Sr2AuCu (space group R3m, No. 160) / vdW-DF-cx (remark: doubtful) / Fermi-surface average of vF 5.009 10⁵ m/s / ħω_p,c 3.978 eV / out-of-plane (c-axis) ρλ product 20.13 10⁻¹⁶ Ω m²